Calculated properties

With r²SCAN, we obtain for a (100) slab of Cr₃Ga in Pm3̄n, #223 (outermost layer half a layer of Cr, subsurface Cr₂Ga) a Δz of surface Cr (positive away from the slab center) of -0.04 Å. With r2SCAN with HSE06 band edges, we obtain for the Hᵢ defect in Sr₃GeO₅ in P4/ncc, #130 (in the growth that favours it most) a formation energy (charge +1, Fermi level at VBM) of -2.10 eV and a formation energy (charge -1, Fermi level at VBM) of 4.97 eV. Calculations on a (001) slab of Ag₆GeO₄(SO₄) in I4₁/amd, #141 (outermost layer half a layer of Ag, subsurface 2 O) with r²SCAN yield a surface energy of 0.98 J/m2. Calculations on a (0001) slab of Sc₂Hf₃N₄ in P3̄m1, #164 (outermost layer Hf, subsurface N) with r²SCAN yield a surface energy of 2.51 J/m2.